{"formula": "Mg2 O7 Te2", "sg": "Cm, no. 8", "case": "oxygen vacancy, 4b position, fractional coordinates 0.39, 0.19, 0.68, equilibrated with the material's decomposition products", "xc": "r2SCAN with HSE06 band edges", "remark": "further charges may be stable; From another starting structure this defect rearranged the whole cell, so a lower form exists, its energies are upper limits, and its levels may be wrong", "formation energy with the Fermi level at midgap [eV]": 0.84}
{"formula": "tetradymite-type Sb2Te2Se", "case": "antisite tellurium on the antimony sublattice, at the chemical potential limit most favorable to the defect", "xc": "r2SCAN+rVV10 with HSE06 band edges", "remark": "further charges may be stable", "formation energy with the Fermi level at midgap [eV]": 0.65}